DFT-r2SCAN predicts that CsF5Ge (space group Imma, orthorhombic) has a mean Bader basin volume (Cs) of 34.0 Å³, a mean Bader basin volume (Ge) of 5.6 Å³ and a mean Bader basin volume (F) of 15.7 Å³.
r²SCAN+rVV10 predicts that InKTe2 (space group I4/mcm, tetragonal) has a mean Bader basin volume (K) of 21.7 Å³, a mean Bader basin volume (In) of 22.7 Å³ and a mean Bader basin volume (Te) of 45.6 Å³.
DFT-r2SCAN gives F6GdK2Rb (space group C2/m, monoclinic) a mean Bader basin volume (Rb) of 26.8 Å³, a mean Bader basin volume (K) of 21.6 Å³, a mean Bader basin volume (Gd) of 14.8 Å³ and a mean Bader basin volume (F) of 19.2 Å³.
DFT-r2SCAN gives InP2Pd8 (space group C2/m, monoclinic) a mean Bader basin volume (Pd) of 16.1 Å³, a mean Bader basin volume (In) of 15.5 Å³ and a mean Bader basin volume (P) of 12.0 Å³.
DFT-r2SCAN predicts that Ir3Si7 (space group Im-3m) has a mean Bader basin volume (Ir) of 21.8 Å³ and a mean Bader basin volume (Si) of 11.7 Å³.
DFT-r2SCAN predicts that SrMgPt2Ga2 (space group P-3m1) has a mean Bader basin volume (Sr) of 19.6 Å³, a mean Bader basin volume (Mg) of 5.6 Å³, a mean Bader basin volume (Pt) of 30.0 Å³ and a mean Bader basin volume (Ga) of 17.9 Å³.
r²SCAN+U predicts that H2O10P3V (space group P21/c, monoclinic) has a mean Bader basin volume (V) of 7.9 Å³, a mean Bader basin volume (H) of 1.6 Å³, a mean Bader basin volume (P) of 2.8 Å³ and a mean Bader basin volume (O) of 16.3 Å³.
DFT-r2SCAN gives Fe2Ga3Mn4 (space group P-3m1, trigonal) a mean Bader basin volume (Mn) of 12.5 Å³, a mean Bader basin volume (Fe) of 13.1 Å³ and a mean Bader basin volume (Ga) of 15.4 Å³.
DFT-r2SCAN predicts that HfS17Th8 (space group C2/m, monoclinic) has a mean Bader basin volume (Th) of 20.5 Å³, a mean Bader basin volume (Hf) of 12.7 Å³ and a mean Bader basin volume (S) of 26.8 Å³.
DFT-r2SCAN predicts that AlF6LiPd (space group P-31c, trigonal) has a mean Bader basin volume (Li) of 2.8 Å³, a mean Bader basin volume (Pd) of 14.7 Å³, a mean Bader basin volume (Al) of 3.0 Å³ and a mean Bader basin volume (F) of 12.9 Å³.
r²SCAN+rVV10 predicts that C12H24B2F8Na5NdO21 (space group R32, rhombohedral) has a mean Bader basin volume (F) of 15.6 Å³.
DFT-r2SCAN predicts that NaGaO2 (sodium gallate) (space group Pna21, orthorhombic) has a mean Bader basin volume (Na) of 8.7 Å³, a mean Bader basin volume (Ga) of 9.1 Å³ and a mean Bader basin volume (O) of 17.3 Å³.
r²SCAN+rVV10 gives MoS4Se2Te2W3 (space group P3m1, trigonal) a mean Bader basin volume (W) of 14.4 Å³, a mean Bader basin volume (Mo) of 13.0 Å³, a mean Bader basin volume (Te) of 26.7 Å³, a mean Bader basin volume (Se) of 23.7 Å³ and a mean Bader basin volume (S) of 22.1 Å³.
DFT-r2SCAN predicts that tetragonal spinel Cu2GeO4 has a mean Bader basin volume (Cu) of 9.4 Å³, a mean Bader basin volume (Ge) of 7.9 Å³ and a mean Bader basin volume (O) of 12.2 Å³.
r²SCAN+U+rVV10 predicts that Cl5FeTl3 (space group I422, tetragonal) has a mean Bader basin volume (Tl) of 29.2 Å³, a mean Bader basin volume (Fe) of 12.9 Å³ and a mean Bader basin volume (Cl) of 29.3 Å³.
DFT-r2SCAN gives Al6AuLa2Pt (space group P4mm, tetragonal) a mean Bader basin volume (La) of 22.7 Å³, a mean Bader basin volume (Pt) of 36.3 Å³, a mean Bader basin volume (Au) of 35.6 Å³ and a mean Bader basin volume (Al) of 14.9 Å³.